formula, space group, method, result
LaYGeCl2, "P3m1, trigonal", r²SCAN+rVV10, mean Bader basin volume (La) 22.8 Å³; mean Bader basin volume (Y) 16.6 Å³; mean Bader basin volume (Ge) 35.2 Å³; mean Bader basin volume (Cl) 32.4 Å³
Ta4NbSn2, R-3m, DFT-r2SCAN, "electrons per atom (filled shells, Sn 5p) 2.9; band centre from the Fermi level (filled shells, Sn 5p) -3.77 eV"
Na2SrBr2Cl2, "C2/m, monoclinic", r²SCAN+rVV10, "electrons per atom (filled shells, Br 4p) 5.8; band centre from the valence band top (filled shells, Br 4p) -0.87 eV; electrons per atom (filled shells, Cl 3p) 5.8; band centre from the valence band top (filled shells, Cl 3p) -2.16 eV"
La2Pd3Al2, "Cmcm, orthorhombic", DFT-r2SCAN, reflectance (450 nm) 47 %; reflectance (550 nm) 48 %; reflectance (633 nm) 51 %; reflectance (650 nm) 53 %
LaMg2Cu, Cmcm, DFT-r2SCAN, reflectance (450 nm) 67 %; reflectance (550 nm) 69 %; reflectance (633 nm) 68 %; reflectance (650 nm) 68 %
VCr2Pd8, "C2/m, monoclinic", DFT-r2SCAN, energy of formation -0.19 eV per atom
Sr2Mn2CuAs2O2, "I-4m2, tetragonal", r²SCAN with spin–orbit coupling, magnetic anisotropy constant -0.16 MJ/m³; magnetic anisotropy energy -0.077 meV per magnetic atom
LaUZn2Sb2O2, "P4mm, tetragonal", DFT-r2SCAN, mean Bader basin volume (La) 20.3 Å³; mean Bader basin volume (U) 21.2 Å³; mean Bader basin volume (Zn) 15.8 Å³; mean Bader basin volume (Sb) 33.6 Å³; mean Bader basin volume (O) 13.2 Å³
ScPdPtIn, "F-43m, cubic", DFT-r2SCAN, elastic constant (C11) 171 GPa; elastic constant (C12) 134 GPa; elastic constant (C44) 70.5 GPa
Tl3AgTe2, P21/c, r²SCAN+rVV10, gap slope with pressure -98.4 meV/GPa; computed gap slope with log volume 2.82 eV; computed least direct gap slope with log volume 1.13 eV; hydrostatic bulk modulus 28.7 GPa
ThReB4, "Cmmm, orthorhombic", DFT-r2SCAN, reflectance (450 nm) 42 %; reflectance (550 nm) 41 %; reflectance (633 nm) 44 %; reflectance (650 nm) 44 %
LaRh2In5, "Immm, orthorhombic", DFT-r2SCAN, elastic constant (C11) 106 GPa; elastic constant (C12) 78.8 GPa; elastic constant (C13) 52.1 GPa; elastic constant (C22) 130 GPa; elastic constant (C23) 88.7 GPa; elastic constant (C33) 101 GPa
Sr2AgZn, "Amm2, orthorhombic", DFT-r2SCAN, permittivity at 633 nm (ε1) -8.4; permittivity at 633 nm (ε2) 8.4
SrCaI4, "P2/m, monoclinic", r²SCAN+rVV10 shifted to the HSE06 gap, refractive index at long wavelengths 1.90; electronic permittivity 3.62; refractive index at 589 nm 1.95; birefringence at long wavelengths 0.021; birefringence at 589 nm 0.024; Abbe number 25
LaYMg4, "F-43m, cubic", DFT-r2SCAN, interband ε2 (3 eV) 7.5; interband ε2 (5 eV) 8.5
Y2RuGaC, P4/mmm, DFT-r2SCAN, elastic constant (C11) 210 GPa; elastic constant (C12) 29.5 GPa; elastic constant (C13) 64.1 GPa; elastic constant (C33) 362 GPa; elastic constant (C44) 47.7 GPa; elastic constant (C66) 30.2 GPa
KC3O5N4H, "P-1, triclinic", r²SCAN shifted to the HSE06 gap, refractive index at 589 nm (at 27° from c) 1.57; refractive index at 589 nm (at 39° from b) 1.91; refractive index at 589 nm (at 52° from a) 2.00
Ti3Cr2Si3, "P63/mcm, hexagonal", DFT-r2SCAN, states at the Fermi level 0.58 per eV per atom
TiCo3H, "Pm-3m, cubic", DFT-r2SCAN, nearest neighbours (Co–H) 1.81 Å; nearest neighbours (Ti–Co) 2.55 Å
C22H34CoN2O20Zn, "P-1, triclinic", r²SCAN+U+rVV10, nearest neighbours (H–O) 0.97 Å; nearest neighbours (N–H) 1.04 Å; nearest neighbours (H–C) 1.08 Å; nearest neighbours (C–O) 1.26 Å; nearest neighbours (C–C) 1.39 Å; nearest neighbours (Co–O) 2.04 Å
CaMgO2, "Pmmn, orthorhombic", DFT-r2SCAN, "electrons per atom (filled shells, O 2p) 5.5; band centre from the valence band top (filled shells, O 2p) -1.41 eV"
KYTe2, R-3m, r²SCAN+rVV10, mean Bader charge (K) 0.79 e; mean Bader charge (Y) 1.89 e; mean Bader charge (Te) -1.34 e
NdNi2Sb2, "P4/nmm, tetragonal", DFT-r2SCAN, mean Bader basin volume (Nd) 20.4 Å³; mean Bader basin volume (Ni) 15.2 Å³; mean Bader basin volume (Sb) 24.0 Å³
Ba2TaAs3, "Cmce, orthorhombic", r²SCAN+rVV10, energy above hull 19 meV/atom; cohesive energy 4.75 eV/atom; density 5.84 g/cm³; formation energy with spin-orbit coupling -1.088 eV/atom
UPd5Al2, "I4/mmm, tetragonal", DFT-r2SCAN, states at the Fermi level 0.62 per eV per atom
LaFe2Ni3, "P6/mmm, hexagonal", DFT-r2SCAN, resistivity times mean free path along worst axis 23.0 ×10⁻¹⁶ Ω m²; spin polarisation of current 58 %
K4Mg3VF12, "Im-3m, cubic", r²SCAN+U, bulk over shear modulus 1.65; longitudinal sound speed 6.59 km/s; transverse sound speed 3.82 km/s; mean sound speed 4.24 km/s; Debye temperature 537 K; minimum lattice thermal conductivity 1.4 W/(m K)
CdZnSeS, "R3m, rhombohedral", DFT-r2SCAN, elastic constant (C11) 90.2 GPa; elastic constant (C12) 41.5 GPa; elastic constant (C13) 41.3 GPa; elastic constant (C33) 117 GPa; elastic constant (C44) 18.9 GPa; elastic constant (C14) -8.4 GPa
SrMgAl2, "Cmcm, orthorhombic", DFT-r2SCAN, colour CIELAB (L*) 82; colour CIELAB (a*) 2; colour CIELAB (b*) -2; colour CIELAB (C*) 3
FeCu2Zn8, "C2/m, monoclinic", DFT-r2SCAN, plasma frequency 4.70 eV; rms Fermi velocity 6.73 ×10⁵ m/s; resistivity times mean free path 15.8 ×10⁻¹⁶ Ω m²; lowest plasma frequency 3.62 eV; highest plasma frequency 5.28 eV; resistivity times mean free path along best axis 13.3 ×10⁻¹⁶ Ω m²
FeRuO4, I41md, DFT-r2SCAN, Curie Weiss temperature -994 K
Rb2ScInO4, P-3m1, DFT-r2SCAN, computed band gap 3.31 eV